With r2SCAN, we obtain for zirconium silver gold nitride (Zr₄AgAuN₂) (No. 38) a plasma frequency ω_p of 3.08 eV, an RMS Fermi velocity of 4.48 ×10⁵ m/s, a bulk resistivity × electron mean free path of 24.5 ×10⁻¹⁶ Ω m², a plasma frequency along the direction where it is lowest of 2.53 eV, an ω_p,max of 3.51 eV and a ρλ product along the best axis of 19.3 ×10⁻¹⁶ Ω m².
Calculations on La4Rh7As6 (Im-3m) with r2SCAN yield a plasma frequency ω_p of 2.34 eV, an RMS Fermi velocity of 2.65 ×10⁵ m/s and a bulk resistivity × electron mean free path of 25.0 ×10⁻¹⁶ Ω m².
Calculations on intermetallic Ga₇Al₃ (No. 2) with r2SCAN yield a plasma frequency ω_p of 7.62 eV, an RMS Fermi velocity of 11.1 ×10⁵ m/s, a bulk resistivity × electron mean free path of 10.1 ×10⁻¹⁶ Ω m², a plasma frequency along the direction where it is lowest of 7.35 eV, an ω_p,max of 7.93 eV and a ρλ product along the best axis of 9.49 ×10⁻¹⁶ Ω m².
Calculations on rubidium protactinium neptunium sulfide (Rb₄PaNp₃S₈) (No. 166) with r2SCAN+rVV10 yield a plasma frequency ω_p of 0.83 eV, an RMS Fermi velocity of 1.68 ×10⁵ m/s, a bulk resistivity × electron mean free path of 128 ×10⁻¹⁶ Ω m², a plasma frequency along the direction where it is lowest of 0.81 eV, an ω_p,max of 0.88 eV and a ρλ product along the best axis of 124 ×10⁻¹⁶ Ω m².
With r2SCAN+rVV10, we obtain for barium palladium antimonide (Ba₂Pd₅Sb₄) (No. 69) a plasma frequency ω_p of 2.97 eV, an RMS Fermi velocity of 4.88 ×10⁵ m/s, a bulk resistivity × electron mean free path of 28.8 ×10⁻¹⁶ Ω m², a plasma frequency along the direction where it is lowest of 2.88 eV, an ω_p,max of 3.11 eV and a ρλ product along the best axis of 26.0 ×10⁻¹⁶ Ω m².
Calculations on Hf2NiRhCu2Al2 (P-4m2) with r2SCAN yield a plasma frequency ω_p of 3.84 eV, an RMS Fermi velocity of 3.94 ×10⁵ m/s, a bulk resistivity × electron mean free path of 13.8 ×10⁻¹⁶ Ω m², a plasma frequency along the direction where it is lowest of 3.78 eV, an ω_p,max of 3.95 eV and a ρλ product along the best axis of 13.6 ×10⁻¹⁶ Ω m².
Calculations on manganese tantalum telluride (Mn₂TaTe₆) (No. 12) with r2SCAN+rVV10 yield a plasma frequency ω_p of 2.52 eV, an RMS Fermi velocity of 4.11 ×10⁵ m/s, a bulk resistivity × electron mean free path of 34.4 ×10⁻¹⁶ Ω m², a plasma frequency along the direction where it is lowest of 2.28 eV, an ω_p,max of 2.72 eV and a ρλ product along the best axis of 30.2 ×10⁻¹⁶ Ω m².
With r2SCAN, we obtain for Y2RhCu3 (Fmmm) a plasma frequency ω_p of 4.04 eV, an RMS Fermi velocity of 4.48 ×10⁵ m/s, a bulk resistivity × electron mean free path of 14.9 ×10⁻¹⁶ Ω m², a plasma frequency along the direction where it is lowest of 3.54 eV, an ω_p,max of 4.45 eV and a ρλ product along the best axis of 12.5 ×10⁻¹⁶ Ω m².
Calculations on intermetallic V₃W₂Mo₃ (No. 71) with r2SCAN yield a plasma frequency ω_p of 6.19 eV, an RMS Fermi velocity of 6.81 ×10⁵ m/s, a bulk resistivity × electron mean free path of 9.34 ×10⁻¹⁶ Ω m², a plasma frequency along the direction where it is lowest of 5.17 eV, an ω_p,max of 6.80 eV and a ρλ product along the best axis of 8.12 ×10⁻¹⁶ Ω m².
With r2SCAN, we obtain for CuGa2Al6 (Immm) a plasma frequency ω_p of 6.25 eV, an RMS Fermi velocity of 9.97 ×10⁵ m/s, a bulk resistivity × electron mean free path of 13.0 ×10⁻¹⁶ Ω m², a plasma frequency along the direction where it is lowest of 6.06 eV, an ω_p,max of 6.37 eV and a ρλ product along the best axis of 12.6 ×10⁻¹⁶ Ω m².
With r2SCAN, we obtain for intermetallic Mg₆PdSn (No. 123) a plasma frequency ω_p of 5.85 eV, an RMS Fermi velocity of 9.07 ×10⁵ m/s, a bulk resistivity × electron mean free path of 14.1 ×10⁻¹⁶ Ω m², a plasma frequency along the direction where it is lowest of 5.73 eV, an ω_p,max of 6.07 eV and a ρλ product along the best axis of 12.9 ×10⁻¹⁶ Ω m².
Calculations on intermetallic Hf₃NiGa₂Al₃ (No. 189) with r2SCAN yield a plasma frequency ω_p of 3.39 eV, an RMS Fermi velocity of 3.41 ×10⁵ m/s, a bulk resistivity × electron mean free path of 15.9 ×10⁻¹⁶ Ω m², a plasma frequency along the direction where it is lowest of 2.67 eV, an ω_p,max of 3.69 eV and a ρλ product along the best axis of 13.6 ×10⁻¹⁶ Ω m².
Calculations on intermetallic Hf₅Mn₄Ni (No. 123) with r2SCAN yield a plasma frequency ω_p of 3.09 eV, an RMS Fermi velocity of 3.12 ×10⁵ m/s, a bulk resistivity × electron mean free path of 17.2 ×10⁻¹⁶ Ω m², a plasma frequency along the direction where it is lowest of 1.00 eV, an ω_p,max of 3.72 eV and a ρλ product along the best axis of 11.9 ×10⁻¹⁶ Ω m².
With r2SCAN, we obtain for intermetallic LaYPdGa (No. 38) a plasma frequency ω_p of 2.89 eV, an RMS Fermi velocity of 3.49 ×10⁵ m/s, a bulk resistivity × electron mean free path of 21.8 ×10⁻¹⁶ Ω m², a plasma frequency along the direction where it is lowest of 2.20 eV, an ω_p,max of 3.62 eV and a ρλ product along the best axis of 15.5 ×10⁻¹⁶ Ω m².
Calculations on copper nickel tin sulfide (Cu₂NiSnS₄) (No. 1) with r2SCAN yield a plasma frequency ω_p of 0.94 eV, an RMS Fermi velocity of 2.48 ×10⁵ m/s, a bulk resistivity × electron mean free path of 153 ×10⁻¹⁶ Ω m², a plasma frequency along the direction where it is lowest of 0.36 eV, an ω_p,max of 1.39 eV and a ρλ product along the best axis of 80.2 ×10⁻¹⁶ Ω m².
Calculations on calcium copper germanide (Ca₃Cu₃Ge) (No. 12) with r2SCAN yield a plasma frequency ω_p of 3.12 eV, an RMS Fermi velocity of 4.26 ×10⁵ m/s, a bulk resistivity × electron mean free path of 23.3 ×10⁻¹⁶ Ω m², a plasma frequency along the direction where it is lowest of 1.80 eV, an ω_p,max of 3.83 eV and a ρλ product along the best axis of 15.0 ×10⁻¹⁶ Ω m².